[r2SCAN+rVV10] Ni(100) + 4.2 S/nm² (adsorbed on the bare surface), 0.96 nm² surface cell (remark: from a provisional projection): mean ICOHP of the intact back bonds to Ni before the modification (surface Ni bonded to 1 S of the added atoms) = -1.15 eV, mean ICOHP of the intact back bonds to Ni after the modification (surface Ni bonded to 1 S of the added atoms) = -1.04 eV